Computed values

Compound  Space group  System  Method  Remark  Result
delafossite LaCuO$_{2}$  R$\bar{3}$m  +3% biaxial strain in the (11-20) plane  HSE06  -  calculated electronic band gap 3.8 eV
CeNiSi  P6$_{3}$/mmc  -  PET-OMat-S (machine-learned potential)  -  cell volume per atom 19 Å³/atom
AgCuIn2S4  C2  -  HSEsol  doubtful: it includes the strain energy of another functional's geometry  ΔE vs. I$\bar{4}$2m order 0.048 meV/atom
ordered Ti$_{0.8}$Zr$_{0.2}$Te$_{2}$  P$\bar{3}$m1  -  HSE06+D3(BJ)  -  calculated electronic band gap 0.0 eV
In$_{3}$Ga$_{4}$BN$_{8}$  P3m1  -  PBEsol  -  direction-averaged hole mass m$_{h}$ (harmonic mean) 0.305 m0
SrV$_{2}$O$_{5}$  Pmmn  -  PBEsol  -  incompressibility 68 GPa
BaSeBr  Immm  -  MS1  -  cell volume per atom 38 Å³/atom
AgPbOBr  P4/nmm  at 2 GPa  optB88-vdW  -  calculated minimum direct band gap 0.291 eV
K$_{2}$InGaTe$_{4}$  C2  -  PET-MAD-S 1.6 (machine-learned potential)  -  VRH shear modulus G 9.12 GPa; E$_{Hill}$ 23.40 GPa; highest zone-center phonon frequency of the computed cell 211.9 1/cm; Voigt-Reuss-Hill Poisson ratio ν$_{VRH}$ 0.283; longitudinal wave speed c$_{L}$ in a polycrystal 2.686 km/s; polycrystalline transverse sound velocity 1.477 km/s
Mn$_{2}$Al  I4/mmm  +1% biaxial strain in the (110) plane, other dimensions held  MACE-MPA-0 (machine-learned potential)  -  elastic strain energy 2.536 meV/atom; average in-plane stress (tensile positive) 3.338 GPa
Ta$_{2}$W$_{5}$  R$\bar{3}$m  -  PET-MAD-S 1.6 (machine-learned potential)  -  lowest zone-center optical phonon frequency (negative if imaginary) 115.5 1/cm
Ni$_{4}$Ga$_{3}$Ge  R3  -  MACE-MPA-0 (machine-learned potential)  -  lowest zone-center optical phonon frequency (negative if imaginary) 108.5 1/cm